DFT results

When Cs2AlH5 [P4/mmm, #123] is calculated with GGA-PBEsol, the E_f is -0.29 eV atom⁻¹.
When Y2IrNi [P21/m, #11] is calculated with PET-OMat-S (machine-learned potential), the E_f is -0.67 eV atom⁻¹.